Calculated properties

[r²SCAN molecular dynamics] HBr-modified a-InGaZnO4 (6.0 HBr per nm² added to the bare surface), recoil ejection of Br from the surface, primary knock-on atom Br in the topmost position, 1 Br–Zn bond to the slab, directed along the normal toward vacuum, 1.16 nm² cell, 0 K (remark: not checked against measurements; a learned potential made the glass): E_th for recoil ejection = 4.88 eV, recoil threshold energy normalised by the frozen-atom removal energy = 1.22
[r²SCAN on HSE06 geometries] wurtzite GaN (space group P63mc), Mn on Ga's site next to interstitial F, charge -1, spin 2, about Cs symmetry, nucleus: Ga with 4 N at 1.94 to 1.95 Å, 3.19 Å from the atom with the most spin, mean of 2 alike: C_Q(⁶⁹Ga) = 2.22 MHz, net spin within the atom's Voronoi cell = 0.010 electrons